DFT results

InGaZnO4 (amorphous, low density, 5.53 g/cm³), O atom (bonded to 2 Ga and 2 Zn; to 2 Ga and 3 Zn without the defect; 3.51 Å from the defect) at interstitial H (charge -1; as a hydroxyl; nearest metals Zn at 2.4 Å, Zn at 2.4 Å, Ga at 2.5 Å, In at 2.9 Å and Ga at 2.9 Å) / DFT-r2SCAN (remark: not checked against measurements; a learned potential made the glass; metals trap two of the electrons, and in HSE06 such forms are almost never as stable as charge +1; includes a lasting rearrangement of the glass; without the cell's charged background, about 0.2 eV higher per unit of positive charge; with the core hole its sign may differ) / initial-state contribution to the O 1s binding energy shift from the average over O atoms in the defect-free film -0.09 eV / O 1s binding energy shift in the initial-state approximation, relative to the same atom without the defect 0.06 eV